First-principles data

LuHf2TaO8 (space group P1)
functional: HSE06 hybrid DFT
calculated energy gap: 5.20 eV

YMgPdGe$_{2}$ (space group I$\bar{4}$m2, No. 119)
functional: r2SCAN meta-GGA
calculated energy gap: 0.00 eV

PbHgIn$_{2}$Se$_{4}$ (space group I222, No. 23)
functional: HSEsol
calculated energy gap: 0.00 eV

K$_{2}$CuNbS$_{4}$ (space group Fddd, No. 70)
functional: HSE06 hybrid DFT
calculated energy gap: 2.99 eV

CsK2Sb (space group Fm-3m)
functional: HSE06 hybrid DFT
calculated energy gap: 1.62 eV
experiment: band gap = 1.0 eV

Ba$_{2}$Sr$_{2}$Bi$_{2}$O$_{9}$ (space group P$\bar{3}$m1, No. 164)
functional: r2SCANh
calculated energy gap: 1.63 eV

AcSI (space group Pnma, No. 62)
functional: HSE06 hybrid DFT
calculated energy gap: 3.29 eV

RbAgHfF$_{6}$ (space group Cc, No. 9)
functional: HSE06 hybrid DFT
calculated energy gap: 5.53 eV

CsBePO4 (space group Pnma)
functional: r2SCAN0
calculated energy gap: 8.29 eV

Na$_{2}$MgHg$_{3}$Tl$_{3}$ (space group P6$_{3}$/mcm, No. 193), spin-paired calculation
functional: r2SCAN meta-GGA
calculated energy gap: 0.00 eV

Mn$_{3}$GeN (space group Cmcm, No. 63)
functional: DFT (PBE)
calculated energy gap: 0.00 eV

NaBiMo$_{2}$O$_{8}$ (space group I$\bar{4}$, No. 82)
functional: HSE06 hybrid DFT
calculated energy gap: 3.58 eV

SrYb$_{2}$F$_{6}$ (space group P$\bar{6}$, No. 174)
functional: r2SCAN+rVV10
calculated energy gap: 0.00 eV

Na$_{2}$Ga$_{2}$SnS$_{6}$ (space group I$\bar{4}$2d, No. 122)
functional: r2SCAN+rVV10
calculated energy gap: 2.70 eV
experiment: Na2Ga2SnS6 (β, monoclinic): band gap = 2.2 eV

AgBaYSe3 (space group Cmcm)
functional: HSE06 hybrid DFT
calculated energy gap: 2.11 eV

CsCu$_{2}$I$_{3}$ (space group Cmcm, No. 63)
functional: HSE06 hybrid DFT
calculated energy gap: 3.24 eV